According to DFT (r2SCAN), TbAu2TlAs2 (P63/mmc, no. 194) (remark: 4f moments left out) has a net moment of 0.00 μB/atom.